Calculated properties

* Ge vacancy near the SiO2/relaxed Si0.25Ge0.75(001) interface, at a depth of 4.7 Å in the Si0.25Ge0.75 from interface 2, with 3 Ge + 1 Si as nearest neighbors: HSE06 (remark: one site in one model; includes a wider rearrangement of the stack; not converged with the cell's size; this method missed its lab check) 0/-1 trap level above the Si0.25Ge0.75 valence band edge 0.20 eV, depth of the (0/-1) level below the Si0.25Ge0.75 conduction band minimum 0.63 eV, defect level (0/-1) above EV of a-SiO2 4.57 eV, EC − Et (0/-1, a-SiO2) 2.90 eV